Calculated properties

When Li4ZnP2 (R-3m) is calculated with MACE-MPA-0 (machine-learned potential), the incompressibility is 36 GPa.
We ran rVV10 on ordered VS₀.₅Se₁.₅ (No. 25) and found that its lattice parameter along the a axis is 3.335 Å, its cell length b is 12.62 Å, its c-axis length is 5.777 Å, its calculated density is 5.065 g cm⁻³ and its average nearest-neighbour interatomic distance is 2.475 Å.
When K₂MgCoH₆ (No. 164) (under 2.5 GPa) is calculated with r2SCAN, the mean atomic volume is 12.6 Å³/atom.
We ran PBEsol+D3(BJ) on ordered Cs₀.₅K₂.₅P (No. 156) (constrained to the RbK₅P₂ lattice) and found that its average electron effective mass is 0.18 m0.
When In₅BP₂As₄ (No. 99) is calculated with HSE06, the computed E_g is 0.00 eV.
When defect chalcopyrite cobalt thiogallate (magnetic ordering: 120° spiral) is calculated with PBEsol, the highest spin moment of any atom is 2.098 μB and the energy relative to the state initialized with parallel spins is -11.40 meV per Co atom.
When InAl₂P₂Bi (No. 44) is calculated with LDA, the density of states N(E) averaged over approximately E_F ± 0.2 eV is 0.031 states/eV per atom.
Measurements on CdS0.6Te0.4 (alloy) find an optical gap of 1.54 eV (film, direct allowed transition, Tauc plot). When ordered CdS₀.₆Te₀.₄ (No. 44) (+1.5% (010) biaxial strain) is calculated with HSE06 (remark: doubtful: two programs disagree under PBEsol), the computed E_g is 1.13 eV.
We ran r2SCAN on ordered SnS₀.₂Se₀.₆Te₀.₂ (No. 160) (under 1 GPa) (remark: doubtful: the cell's symmetry or starting geometry may have kept it from a lower structure) and found that its mean atomic volume is 27.1 Å³/atom.
When MoRu₂Zn (No. 225) is calculated with vdW-DF3-opt1, the C44 is 115.2 GPa, the polycrystalline Poisson's ratio ν (Hill average) is 0.337, the polycrystalline longitudinal sound velocity is 6.036 km/s, the transverse sound velocity v_t of the polycrystalline aggregate is 2.994 km/s and the Debye temperature (elastic) is 416.1 K.
When B2 IrAl (No. 221) (uniaxial [001] strain of -0.75%) is calculated with HSE06, the computed E_g is 0.00 eV.
We ran HSE06 on U₃ReO₁₂ (No. 229) (remark: doubtful) and found that its computed E_g is 0.00 eV.
We ran r2SCAN on MgCd2Te3 (Cc) (+1% uniaxial strain along [010]) and found that its reciprocal of the direction-averaged inverse hole effective mass is 0.316 m0, its E_strain is 0.380 meV per atom and its uniaxial tensile stress (negative in compression) is 0.386 GPa.
We ran rMGGAC on B2AsP (P-4m2) and found that its reciprocal of the direction-averaged inverse hole effective mass is 0.262 m0.
We ran MACE-MPA-0 (machine-learned potential) on RuNiPtGa (No. 216) and found that its softest optical mode frequency at q = 0 (negative if unstable) is 136.6 cm⁻¹.
When PbZn₄SSe₄ (No. 119) is calculated with WC (remark: doubtful: it includes the strain energy of another functional's geometry), the ΔE_f is -0.57 eV per atom.
We ran r2SCAN on Y4Rh3Pt (P4/mmm) (+2% biaxial strain in the (110) plane) (remark: doubtful) and found that its E_strain is 7.765 meV per atom.
When Cd₄SnTe₅ (No. 166) is calculated with PET-OMat-S (machine-learned potential) (remark: without LO-TO splitting), the maximum zone-center phonon frequency (no LO-TO splitting) is 130 cm⁻¹.
When ZrOsCoGa (No. 216) (constrained to the ZrFeCoGa lattice) is calculated with r2SCAN, the computed E_g is 0.00 eV.
When SiSe (F-43m) is calculated with r2SCAN+rVV10, the ΔE_f is 0.54 eV per atom.
When ZrV2WN2 (Pmma) is calculated with HSE06 (remark: doubtful: it includes the strain energy of another functional's geometry), the configurational energy (P4mm ordering taken as zero) is -57.89 meV per atom.
When CaCrCoC₂ (No. 119) (magnetic ordering: 120° spiral) is calculated with LDA (remark: doubtful: the run may have ended in a false, metastable or unconverged electronic or spin state), the magnetic moment is 0.00 μ_B/atom.
When W₃NbSe₈ (No. 187) is calculated with PBEsol+DMFT, the largest screened d-shell local moment in the paramagnetic phase is 0.231 μB, the maximum instantaneous local moment of a d shell is 1.709 μB and the mass enhancement factor is 1.126.
When Ti₃PtS₈ (No. 166) is calculated with AK13, the reciprocal of the direction-averaged inverse hole effective mass is 0.409 m0.